Calculated properties

## FeO₁₂P₄ in Pnma, No. 62
r2SCAN+U results
spacing between the uppermost valence band and the next one of like spin: 0.00 eV